1. PrMgGa (space group P$\bar{6}$2m): DFT-r2SCAN shear modulus of elasticity 41.7 GPa, modulus of elasticity in tension 101 GPa, Poisson's ratio ν 0.21, density 5.27 g/cc, modulus of hydrostatic compression 57.6 GPa, universal elastic anisotropy index 0.39
2. Rb3CaPb2F9 (space group P-3m1): DFT-r2SCAN average Bader volume of Rb 29.3 Å3, average Bader volume of Ca 11.3 Å3, average Bader volume of Pb 20.8 Å3, average Bader volume of F 18.5 Å3
3. V$_6$CrSi (space group Amm2): DFT-r2SCAN reflectivity at 450 nm 53 %, reflectivity at 550 nm 54 %, reflectivity at 633 nm 58 %, reflectivity at 650 nm 59 %
4. Sc$_2$FeC$_2$ (space group C2/m): DFT-r2SCAN bulk modulus B$_0$ 122 GPa
5. Ti$_2$IrPd$_5$ (space group Pbam): DFT-r2SCAN imaginary part of the interband dielectric function at 0.5 eV 20, imaginary part of the interband dielectric function at 0.75 eV 22, imaginary part of the interband dielectric function at 1 eV 29, imaginary part of the interband dielectric function at 1.25 eV 40, imaginary part of the interband dielectric function at 1.5 eV 46, imaginary part of the interband dielectric function at 2 eV 47
6. V$_5$W$_4$Rh (space group P4/mmm): DFT-r2SCAN principal EFG component V$_{zz}$ at the Rh site -9.24 ×10²¹ V/m², EFG asymmetry parameter η at the Rh site 0.00
7. FeNi$_2$B (space group Pnma): DFT-r2SCAN g(E$_F$) 0.53 per eV per atom
8. SrMg2Bi2 (space group I4/mmm): r2SCAN+rVV10 average Bader volume of Sr 23.3 Å3, average Bader volume of Mg 7.9 Å3, average Bader volume of Bi 57.0 Å3
9. Tl$_2$PuBr$_6$ (space group P2$_1$/c): r2SCAN+U average Bader volume of Tl 32.6 Å3, average Bader volume of Pu 19.1 Å3, average Bader volume of Br 39.8 Å3
10. ScMgZn$_4$ (space group F$\bar{4}$3m): DFT-r2SCAN mean net atomic charge of Sc from Bader analysis 1.44 e, mean net atomic charge of Mg from Bader analysis 1.55 e, mean net atomic charge of Zn from Bader analysis -0.75 e
11. YZrO$_3$ (space group C2): DFT-r2SCAN electron effective mass m$_e$* at 13° from the (001) normal 2.0 m₀, electron effective mass along a direction 13° from [100] 2.9 m₀, m$_e$* along b 4.1 m₀
12. RbLu2CuSeS3 (space group Cmcm): DFT-r2SCAN electron effective mass 0.65 m₀
13. AuCu3-type LaBi$_3$: r2SCAN+rVV10 stiffness matrix element C$_{11}$ 66.9 GPa, stiffness matrix element C$_{12}$ 54.9 GPa, stiffness matrix element C$_{44}$ 25.3 GPa
14. HfTiNbRh (space group P4mm): DFT-r2SCAN (remark: elastically unstable) density 10.2 g/cc
15. SrPd$_2$SnSi (space group P4/nmm): DFT-r2SCAN ρλ along the worst axis 43.3 ×10⁻¹⁶ Ω m²
16. C$_{12}$H$_8$MnN$_6$O$_5$ (space group P$\bar{1}$): r2SCAN+rVV10 AFM–PM transition temperature T$_N$ 1.4 K, mean-field critical temperature 7.5 K, Θ$_{CW}$ -8.1 K, bandwidth of spin-wave excitations 0.58 meV, maximum magnon propagation speed 0.38 km s⁻¹, minimum magnon velocity v$_{min}$ 0.09 km s⁻¹
17. CuCd(SeO$_3$)$_2$ (space group P2$_1$/c): r2SCAN+U VBM offset between the two spin channels 0.04 eV, fully spin-polarised energy range at the bottom of the conduction band 2.11 eV
18. NbW$_2$Si$_6$ (space group C222): DFT-r2SCAN CIELAB lightness L* 78, a* -1, b* (CIELAB color) 2, CIE 1976 a,b chroma 2
19. Ta$_3$RuAl$_2$C (space group Fd$\bar{3}$m): DFT-r2SCAN σ$_{abs}$/V for a small spherical nanoparticle in water at λ = 400–700 nm 14 μm²/μm³, σ$_{abs}$/V for a small spherical nanoparticle in water at λ = 700–1350 nm 5.1 μm²/μm³
20. La$_2$Ir$_4$AlGe$_3$ (space group P$\bar{4}$m2): DFT-r2SCAN stiffness matrix element C$_{11}$ 204 GPa, stiffness matrix element C$_{12}$ 146 GPa, stiffness matrix element C$_{13}$ 124 GPa, stiffness matrix element C$_{33}$ 227 GPa, stiffness matrix element C$_{44}$ 62.9 GPa, stiffness matrix element C$_{66}$ 41.6 GPa
21. YbAuSi (space group Imm2): DFT-r2SCAN ρλ along the worst axis 25.3 ×10⁻¹⁶ Ω m²
22. Li2PaZrS4 (space group P2/m): DFT-r2SCAN Fermi-level density of states g(E$_F$) in the presence of SOC 0.43 per eV per atom
23. ordered Cr$_2$Ge$_{0.5}$Si$_{0.5}$C (space group P$\bar{6}$m2): DFT-r2SCAN magnetization M 0.19 μ_B/atom
24. Fe$_2$AlGe (space group Pm$\bar{3}$m): DFT-r2SCAN mean atomic spin moment of iron including its induced spin density 1.2 μB